Simulation summary

[r2SCAN] 4H-CSi (P6_3mc, No. 186), defect pair of a nitrogen interstitial and sulfur on the carbon site, 4H polytype, charge -1, on the C site with 4 Si at 1.88 to 1.90 Å (remark: such values missed their lab check; the frozen core may make Si's shifts 10 to 20% too large): Si 2p core-electron binding energy shift ΔCEBE referenced to defect-free bulk (initial-state model, mean of 2 atoms at a distance of 1.7 Å from the defect centre) = -0.30 eV, Si 2p binding energy shift from the defect-free crystal in the initial-state approximation, for one atom 2.7 Å from the defect centre (lower value of 2 site types at this distance) = -0.74 eV, initial-state Si 2p core-level binding energy shift relative to the pristine crystal for an atom 2.7 Å from the defect center (higher value of 2 inequivalent site types at that distance) = -0.67 eV, initial-state Si 2p core-level shift ΔE_B with respect to the perfect crystal for the atom at 2.8 Å from the defect centre = 0.22 eV, initial-state Si 2p core-level shift ΔE_B with respect to the perfect crystal for the atom at 2.9 Å from the defect centre = 0.18 eV